{"formula": "monoclinic hafnia", "case": "interstitial nitrogen atom paired with niobium substituting for hafnium, global-minimum configuration found for each charge state", "xc": "DD-r2SCAN", "remark": "the pair may not be bound; the supercell may bias an open shell's anisotropy; not checked against measurements", "P_min (q = +3, EF at VBM), lowest principal value of the elastic dipole tensor Pij (P > 0 for expansion) [eV]": -4.7, "elastic dipole P_mid (intermediate eigenvalue, positive for outward expansion of the crystal), charge +3, EF = VBM [eV]": 3.7, "maximum eigenvalue of the elastic dipole tensor Pij for q = +3 and EF = E_VBM (positive = expansive) [eV]": 8.5}
{"formula": "HfSiO4 in non-crystalline form", "case": "reaction Si-O + NH3 → Si-NH2 + H-O of one molecule with one Si-O bond, one scissile bond of 1.6 Å selected for a low-lying transition state, with 4 O around the target Si and 2 Si around the leaving O, whose other bond is at 130° to it", "xc": "r2SCAN on r2SCAN+rVV10 geometries", "remark": "barely checked against measurements; a learned potential made the glass; probably about 0.2 eV too low, to judge by coupled cluster on molecules; the search is unsure in glasses with a metal; the attacked bond doesn't fully break", "transition-state energy relative to the gas-phase molecule and pristine glass [eV]": 0.53}
{"formula": "amorphous Si2N2O", "case": "reaction Si-O + H2S → Si-SH + H-O of one molecule with one Si-O bond, at one 1.64 Å bond picked as typical, with the attacked Si bonded to 1 O and 3 N, and the leaving O to 2 Si at an angle of 114° to the bond", "xc": "PBE0-D3(BJ) on r2SCAN+rVV10 geometries", "remark": "a learned potential made the glass", "computed gamma-point energy gap of the simulation cell before exposure to the molecule [eV]": 4.96, "computed Γ–Γ gap of the periodic cell at the reactant-complex geometry [eV]": 5.10}
{"formula": "an extra O atom in amorphous Ti35Al15N50", "case": "in one cell, at the most stable site, with nearby atoms Al 1.76, Ti 1.93, Al 2.00 Å away, without zero-point energy", "xc": "RPBE on rescaled r2SCAN geometries", "remark": "not checked against measurements; a most stable site has a host atom moved to another place, and a lower one may have been missed; a learned potential made the glass", "E_sol (most stable site, per atom, vs. triplet O2 gas) [eV]": -4.83}